formula; symmetry; system; method; result
TaMoRu3Co3; P4mm; -; MACE-MPA-0 (machine-learned potential); lowest ω_opt(Γ) (< 0 if imaginary) 104.5 1/cm
alpha-CsPbI3; Pm-3m; at 4 GPa; GGA-PBE; lowest ω_opt(Γ) (< 0 if imaginary) -27.16 1/cm
ordered LiCl0.8Br0.2; I4/mmm; under 8 GPa; GGA-PBEsol; lowest ω_opt(Γ) (< 0 if imaginary) 72.42 1/cm
Pb4TeSe3; Pm-3m; -3.6% uniaxial strain along [111]; optB86b-vdW; lowest ω_opt(Γ) (< 0 if imaginary) 12.39 1/cm
HfTi3O8; P-42m; on the lattice of HfZr3O8; GGA-PBEsol; "lowest ω_opt(Γ) (< 0 if imaginary) -178.4 1/cm; mean high-frequency relative permittivity 7.476; long-wavelength index of refraction (isotropic average) 2.734"
CuAlTi2O6; R3; -0.75% biaxial strain in the (0001) plane; GGA-PBEsol; lowest ω_opt(Γ) (< 0 if imaginary) 92.37 1/cm
NaCd4P3; R-3m; -; GGA-PBEsol; lowest ω_opt(Γ) (< 0 if imaginary) 40.82 1/cm
ZrNbN2; P4/mmm; +1.2% (001) biaxial strain; r²SCAN; lowest ω_opt(Γ) (< 0 if imaginary) 146.6 1/cm
Ni5Cu3Al4; P3m1; -; SevenNet-0 (machine-learned potential); lowest ω_opt(Γ) (< 0 if imaginary) 59.96 1/cm
InGaPAs; P3m1; +1.2% (0001) biaxial strain; PET-OMAD-S (machine-learned potential); lowest ω_opt(Γ) (< 0 if imaginary) 50.34 1/cm
MgHfO3; R3c; -; GGA-PBEsol; "lowest ω_opt(Γ) (< 0 if imaginary) 158.0 1/cm; mean high-frequency relative permittivity 4.100; long-wavelength index of refraction (isotropic average) 2.025; signed birefringence (n_ε − n_ω) -0.023"
In4PAs2Sb; Cm; -; GGA-PBEsol; lowest ω_opt(Γ) (< 0 if imaginary) 35.21 1/cm